First-principles data

amorphous In-Ga-Zn oxide (In:Ga:Zn = 1:4:1), In atom (neighbours O at 2.11, 2.11, 2.13, 2.21 and 2.28 Å; nearest metal Ga at 3.08 Å; 5.36 Å from the defect) at an O vacancy (charge +1; the missing O was bonded to 3 Ga; nearest metals Ga at 1.8 Å, Ga at 2.4 Å, Ga at 2.8 Å, Ga at 2.9 Å and Ga at 3.1 Å) / HSE06 on r2SCAN geometries (remark: a learned potential made the glass; this form is never the stable one in HSE06) / spin-up minus spin-down s-electron count in the atomic PAW sphere 0.001 electrons / atomic p spin population (PAW sphere) 0.001 electrons / on-site d spin population (PAW sphere) 0.000 electrons
borophosphosilicate glass (BPSG) with 3 B and 2 P atoms per 14 Si atoms (Si28B6P4O75 cell), reaction P=O + HF → P(F)-OH of one molecule with one P=O bond, at one 1.45 Å bond picked for a low transition state, with the attacked P bonded to 4 O, and the double bond's O to 1 P, at the transition state / r2SCAN+rVV10 (remark: the glass is a bond-switching model; other bonds change too; the highest of 2 saddles; a higher saddle may lie on the way) / net atomic charge on the attacked P (Bader) 3.77 e / q_Bader(double-bond O) -1.40 e / q_Bader(F of the molecule) -0.83 e / QTAIM charge of the transferred H atom 0.68 e
beta-N4Si3, Fe interstitial, spin magnetic moments of 2 and 1 μB in charge states -2 and -3, respectively / DFT (r2SCAN) (remark: the same atoms are lower as another defect; may be a broken-symmetry spin state; such barriers missed their lab check, and real ones can be far lower) / ΔE_b for electron capture, q = -2 (classical, from potential energy curves along the configuration coordinate) 0.20 eV / electron capture barrier from Marcus theory (initial charge state -2) 0.17 eV
one In atom on free-standing monolayer 1T-TiS2 with two S vacancies, one in each face and as close as they can be, where it lands, in a periodic sheet of 46 atoms / r2SCAN+rVV10 / φ on the metal-atom side 5.51 eV
Au (Fm-3m), Sn on Au's site at the intrinsic stacking fault on (111), relative to its site in the bulk / RPBE on rescaled r2SCAN geometries (VASP) (remark: not checked against measurements) / segregation energy in a hexagonally stacked layer 1.2 Å from the fault centre -0.074 eV / site energy ΔE in a cubic (ABC) stacking environment, 3.6 Å from the central plane of the planar defect -0.031 eV
cleavage of the GeF–NH2 bond in gas-phase GeF(NH2) / CCSD(T)//ωB97X-D3(BJ) (remark: not checked against measurements) / BDE(0 K) 3.90 eV
gas-phase abstraction Ti(N(CH3)2)4 + H → Ti(CH3NCH2)(N(CH3)2)3 + H2 / r2SCAN-D4//ωB97X-D3(BJ) (remark: the same calculation in ωB97M-V missed its lab check on transition metals' reaction enthalpies) / enthalpy change from reactants to products at 298 K -69.7 kJ/mol
non-crystalline SiO2 with 4.1 surface OH groups per square nanometer, reaction O-H* + CoCp2 → O-Co(C5H5)* + CpH (CoCp2 = bis(cyclopentadienyl)cobalt) at a full inhibitor layer of acetic acid (bound by AcOH + OH* → C2H3O2* + H2O; 3.4 per nm²), 1.45 nm² periodic slab, gas held at 10 Pa / transition-state theory on rev-vdW-DF2//r2SCAN+rVV10 (remark: not checked against measurements; an unconfirmed saddle; one patch of a glass that a learned potential made; the slab has a lower form; with estimated vibrations) / activation energy for reaction out of the adsorbed state from the Arrhenius equation at 250 °C 1.37 eV / log10 of the forward rate constant from the adsorbed state (s⁻¹) at 250 °C -2.3 / log k_b (base 10, backward reaction, s⁻¹) at 250 °C 12.4 / base-10 logarithm of the reactive sticking coefficient, 250 °C -14.4
aqueous oxidation of the Ge-H bond of GeH(GeH3)2-H (a cluster model of germanium) by H2O2 with HCl, concerted oxidation pathway, 3 extra explicit waters, 1 mol L⁻¹ pre-associated etchant / ωB97M-V/C-PCM//B3LYP-D4 (remark: this method missed its lab check; the change with temperature is unreliable; B3LYP-D4 and ωB97M-V disagree, so the saddle may be misplaced; ωB97M-V's barriers for Ge and SiGe are far above those from measured etch rates) / log10 k (Eyring, per bond, k in s⁻¹, 80 °C, 1 M preassociated etchant) -8.3
SiH2Cl adsorbed on Si-terminated MnP-type RhSi(011) (axes b < a < c) / r2SCAN+rVV10//rev-vdW-DF2 (remark: the same calculation in rev-vdW-DF2 missed its lab check; some starts fell apart, so it may be short-lived) / formation energy (gas-phase references: SiH4, HCl, H2) -2.31 eV
cubic zinc-blende AlN with 4.17% of the cations substituted by Sc, fully relaxed Al46Sc2N48 supercell, one special quasi-random structure / DFT-PBEsol / a lattice parameter 4.396 Å
gas-phase reaction MoOF → MoO + F / CCSD(T)//PBE0-D3(BJ) / molar enthalpy of reaction at 298 K 587.1 kJ/mol
bare NiSi(010), in the setting Pnma, whose b is the shortest axis, C atom (in C2H3O; bonded to O and C, and to Si and Ni of the surface) of reacted acetic acid (split into C2H3O (on Ni and Si) and OH (on Si)), coverage 0.89 per nm² / r2SCAN ΔSCF on r2SCAN+rVV10 geometries (remark: its lab check passed, but had no case like this; the thin slab distorts; the surface is metastable, as it has a lower form; other products may be lower) / BE(C 1s) relative to the Fermi edge with single-line experimental calibration 284.34 eV
HCN adsorbed on the Ru (10-11) facet / rev-vdW-DF2 (remark: this method missed its lab check on binding energies) / harmonic free energy of adsorption at 10 Pa and 200 °C -1.21 eV / harmonic free energy of adsorption at 10 Pa and 300 °C -0.95 eV / harmonic free energy of adsorption at 10 Pa and 400 °C -0.70 eV
dissociation of COH* into CO* and H* on Si-terminated hexagonal MoSi2(10-11) / harmonic transition-state theory on optB88-vdW//rev-vdW-DF2 (remark: the same calculation in rev-vdW-DF2 missed its lab check on barriers) / log10 of the forward rate constant in s⁻¹ at 200 °C 6.2 / log10 of the forward rate constant in s⁻¹ at 300 °C 7.4 / log10 of the forward rate constant in s⁻¹ at 400 °C 8.2 / lg(k_rev/s⁻¹) at 300 °C, site-normalised, unit coverages -2.9
reaction Ir(C2H4)2(Cp)* → Ir(cyclo[CCHCHCHCH])(C2H4)2* + H* on Al/Ir-terminated IrAl(110) / r2SCAN+rVV10//rev-vdW-DF2 (remark: the same calculation in rev-vdW-DF2 missed its lab check) / activation energy from the adsorbed reactant 0.04 eV / apparent activation energy relative to the gas-phase reactant -0.81 eV
(001)-(2×1) surface of Si0.5Ge0.5 strained to silicon (−2.0%), hydrogen-terminated away from the reaction site, reaction Cl* + H* → HCl(g) (recombinative desorption) at the two atoms of one dimer (Ge-Cl and Ge-H), lateral cell area of 2.36 nm² / transition-state theory on r2SCAN+rVV10 (remark: this method missed its lab check on barriers; one random arrangement of the alloy; the products lie above the transition state) / log₁₀ of the first-order rate constant for barrier crossing at 400 °C, in s⁻¹ -0.1 / log₁₀ of the first-order rate constant for barrier crossing at 600 °C, in s⁻¹ 2.9 / log₁₀ of the first-order rate constant for barrier crossing at 800 °C, in s⁻¹ 4.9 / log₁₀ of the first-order rate constant for barrier crossing at 1000 °C, in s⁻¹ 6.2
WC (P-6m2), Ni migration by the vacancy mechanism, on W's site, paired with a vacancy of W, rich limits set by the pure elements or spontaneous vacancies, ignoring other compounds / DFT (r2SCAN) (remark: this method missed its lab check; diffusion in real samples may be far faster) / E_a for diffusion, equilibrium c_v, W-rich 9.33 eV / E_a for diffusion, equilibrium c_v, C-rich 8.87 eV
gas-phase reaction Ru(dmp)2 → Ru(dmp) + dmp, dmp: 3-dimethylaminopropyl / a collision-limit estimate on ωB97M(2)//PBE0-D3(BJ) (remark: not checked against measurements; far from the other functionals; a ground state's spin is unsure) / maximum possible log10 k∞ at 200 °C, k∞ in s⁻¹ -22.8 / maximum possible log10 k∞ at 300 °C, k∞ in s⁻¹ -14.8 / maximum possible log10 k∞ at 400 °C, k∞ in s⁻¹ -9.3
non-crystalline Ta2O5 with 4.7 surface OH groups per square nanometer, MoO2Br2 adsorbed, slab cell with a surface area of 1.27 nm² / HSE06-D3(BJ)//r2SCAN+rVV10 (remark: not checked against measurements; includes a surface proton's move; one patch of a glass that a learned potential made; the slab has a lower form) / molecular adsorption energy (negative if bound) -1.75 eV
layered hexagonal (held flat) Al0.75Sc0.25N with Ga on 8.33% of the cation sites, clamped to the wurtzite phase's (0001) plane at +3% biaxial strain, one quasi-random Al32Sc12Ga4N48 cell / r2SCAN+rVV10 (remark: not checked against measurements) / ΔE relative to the wurtzite film 126.2 meV per formula unit
regular Al-O bond near the interface of Al2O3 on Ga-terminated GaAs(001), 1.2 Å into the amorphous Al2O3 from interface 1, the upper cation-terminated (001) face of GaAs against Al2O3, total charge 0, reaction: Al-O + H2O → Al-OH + H-O / r2SCAN + harmonic transition-state theory (remark: one path at one site in one model; only H's modes are counted; no tunnelling; not checked against measurements) / deuterium kinetic isotope effect (k_H/k_D) on the forward rate constant at 125 °C 3.9 / deuterium kinetic isotope effect (k_H/k_D) on the forward rate constant at 400 °C 2.4
gas-phase dissociation TaMeCl2⁺ → TaMeCl + Cl⁺ / ωB97M-V//ωB97X-D3(BJ) (remark: not checked against measurements; a ground state's spin is unsure) / ΔE_diss(0 K) 10.99 eV
bare Ir(111) slab, surface Ir atom (bonded to 9 Ir, and to N of the adsorbate; 0.1 Å above the adsorbate-free surface's top heavy atom; one of 3 alike) beside reacted Sn(NMe2)4 (split into C6H18N3Sn (on Ir) and C2H6N (on Ir)), coverage = 0.98/nm2 / r2SCAN+rVV10 (remark: other products may be lower) / d_min(Ir–Ir) 2.65 Å / longest Ir–Ir bond length 2.88 Å / Ir–N bond length to the adsorbate 2.19 Å